DFT results

* B1 P1 Si2 (space group I4̄2d): HSE06 enthalpy of formation -0.20 eV atom⁻¹
* Cs1 Na2 Rb1 Se2 (space group P4mm): HSE06 (remark: doubtful: it includes the strain energy of another functional's geometry) enthalpy of formation -1.20 eV atom⁻¹
* Ca1 Ga1 Zn1 Zr1 (space group F4̄3m): MACE-MPA-0 (machine-learned potential) enthalpy of formation -0.26 eV atom⁻¹
* NbRhAu (space group I4mm): RPA@r2SCAN enthalpy of formation -0.33 eV atom⁻¹
* double perovskite strontium aluminum tantalate (space group Fm3̄m): PBEsol enthalpy of formation -3.17 eV atom⁻¹
* Al4 Pt1 Si1 (space group R3̄m): LDA (remark: doubtful: it includes the strain energy of another functional's geometry) enthalpy of formation -0.47 eV atom⁻¹
* Al4 Ga2 Ge1 La4 Sn1 (space group Imm2): MACE-MPA-0 (machine-learned potential) enthalpy of formation -0.64 eV atom⁻¹
* N3 Ta2 V1 (space group R32): PET-MAD-S 1.6 (machine-learned potential) enthalpy of formation -1.37 eV atom⁻¹
* Al2 Mo1 V8 W1 (space group I4/mmm): optB86b-vdW (remark: doubtful: it includes the strain energy of another functional's geometry) enthalpy of formation -0.11 eV atom⁻¹
* Al1 V1 (space group R3̄m): PBEsol enthalpy of formation -0.03 eV atom⁻¹
* Al3P2Sb (space group P-4m2): PBEsol enthalpy of formation -0.37 eV atom⁻¹
* B2 Ti3 (space group P4/mbm): PET-OMat-S (machine-learned potential) enthalpy of formation -0.59 eV atom⁻¹